Computed values

[r2SCAN meta-GGA] bixbyite indium(III) oxide, Ga_In–W_In, charge state +3, at the In site coordinated by 6 O at 2.13–2.23 Å (remark: such values missed their lab check, which had only other elements): initial-state In 3d BE shift vs. pristine bulk (one atom, 2.9 Å from defect center) = 1.24 eV, initial-state In 3d BE shift vs. pristine bulk (one atom, 3.1 Å from defect center) = 1.24 eV, initial-state In 3d BE shift vs. pristine bulk (one atom, 4.4 Å from defect center) = 0.77 eV, initial-state In 3d BE shift vs. pristine bulk (one atom, 4.5 Å from defect center) = 0.86 eV, initial-state In 3d BE shift vs. pristine bulk (one atom, 4.9 Å from defect center) = 0.67 eV